| crystal | space group | case | theory | remark | result |
|---|---|---|---|---|---|
| SrAg6As2 | P4/mmm | neutral Sr-site vacancy (VSr), periodic cell with 36 atoms | DFT (PBEsol) | - | density of states within about 0.4 eV of the Fermi level 0.333 states/eV per atom |
| SnSi4C5 | Cm | B substituting for C (site 2 of 5), 1 in 15 | SCAN | - | calculated widest gap near the Fermi level 1.309 eV; calculated gap between filled and empty levels 0.000 eV |
| Ag2FeSnSe2S2 | Pc | - | DFT (PBEsol) | not the ground state | mean distance from Se to its 4 nearest neighbours 2.557 Å; mean distance from S to its 4 nearest neighbours 2.426 Å |
| CoPtNi2Al2 | P4mm | (110) surface, 4.0 Å film | PET-OMat-S (machine-learned potential) | - | surface energy 1.70 J/m² |
| SnO2 | Pnma | (001) surface, 16.9 Å film | MACE-MPA-0 (machine-learned potential) | - | surface energy 0.70 J/m² |
| NiCuAl2 | Fm-3m | (110)-oriented surface, 4.1-Å-thick slab | HSE06 hybrid DFT | doubtful: it includes the strain energy of another functional's geometry | surface energy 1.40 J/m² |
| Ti3Ag2 | I4/mmm | neutral Ti vacancy (next to 8 Ti), 25-atom cell | r2SCAN meta-GGA | - | density of states within about 0.4 eV of the Fermi level 0.906 states/eV per atom |
| Fe2IrRh6 | C2/m | (001)-oriented surface, 12.9-Å-thick slab | BEEF-vdW | - | calculated band gap 0.00 eV |
| Sr2Sc2O5 | C2/m | - | r2SCAN+rVV10 | - | hole mass (harmonic mean over directions) 1.400 m_e |
| LaFAt2 | R3m | 2D slab, number of layers: 3 | TM | - | calculated smallest direct gap 2.189 eV |
| Zr3Se4Te2 | C2/m | - | r2SCAN+D3(BJ) | - | energy of formation -1.40 eV per atom |
| Sc3RhCo2 | P4/mmm | (101)-oriented surface, 8.9-Å-thick slab | PBEsol+DMFT | - | largest lasting moment of a d shell in the paramagnet 0.442 μB; largest instantaneous moment of a d shell 1.435 μB; mass enhancement of the quasiparticles 1.431 |
| La4PtPd3 | Pmm2 | - | HSE06 hybrid DFT | - | energy of formation -1.05 eV per atom |
| RaSrNiWO6 | F-43m | substitutional N impurity at the O site (NO), site fraction 1/24 | r2SCAN+rVV10 | not the ground state; doubtful: it includes the strain energy of another functional's geometry | substitution energy 4.82 eV |
| Mg4Pd2Ag3 | P-3m1 | (10-10)-oriented surface, 7.8-Å-thick slab | r2SCAN meta-GGA | - | surface energy 1.20 J/m² |
| In4Hf2SnO12 | P1 | - | DSH | - | onset of strong absorption (10 per μm) 5.634 eV; reflectance at 589 nm 10.16 %; refractive index at 589 nm 1.936; extinction coefficient at 589 nm 0.000; refractive index at 193 nm 2.357; extinction coefficient at 193 nm 0.304 |